Calculated properties

1. CoNiCu3 (space group Imm2), at 5 GPa: PBEsol cell parameter a 2.437 Å, lattice constant b 3.572 Å, c-axis length 12.27 Å, mass per unit volume 9.586 g/cm³, mean nearest-neighbor separation 2.424 Å, minimum distance from Co to its nearest neighbors 2.404 Å